First-principles data

crystal, system, theory, remark, result
monoclinic HfO2 (-111) surface after fluorination (18.3 × 10¹⁴ F atoms/cm²), "C atom (bonded to H and 2 C, and to Hf of the surface) of intact adsorbed MgCp2, coverage 0.76 per nm²", HSE06 ΔSCF on r2SCAN+rVV10 geometries, "not checked against measurements; the surface is metastable, as it has a lower form; partly dissociated, with a bond stretched by over 18%; a bond of the surface opens", "C 1s binding energy shift relative to C bonded to H, 2 C and Mg in gas-phase MgCp2 1.35 eV"
"silanol-terminated SiO2 (α-cristobalite, (101) face) with 4.9 single ≡Si–OH sites per nm²", "C atom (bonded to 3 C and Al; one of 3 alike) of intact adsorbed Al(tBu)3, coverage 0.61 per nm²", HSE06 ΔSCF on r2SCAN+rVV10 geometries, not checked against measurements, core-level C 1s binding-energy shift (relative to C bonded to 3 C and Al in gaseous Al(tBu)3) -0.82 eV